AuAlTe2 in R-3m / LDA+SOC / density of states within about 0.2 eV of the Fermi level 0.468 states/eV per atom / mean Fermi velocity 6.680 10⁵ m/s